Computed values

## Si on C's site near the interface of SiO2 on 4H-SiC(11-20), 0.5 Å into the 4H-SiC from interface 1, at a site bonded to 4 Si
r2SCAN results
remark: one site in one model; a metastable level in HSE06; includes a wider rearrangement of the stack; involves a charge that breaks a bond of the interface's own; the same calculation in HSE06 missed its lab check
trap energy E_T − E_V for the +2/+1 transition, with E_V of 4H-SiC: 0.18 eV
trap energy E_T − E_V for the +1/0 transition, with E_V of 4H-SiC: 0.61 eV
trap energy E_T − E_V for the 0/-1 transition, with E_V of 4H-SiC: 2.38 eV
trap energy E_T − E_V for the -1/-2 transition, with E_V of 4H-SiC: 2.48 eV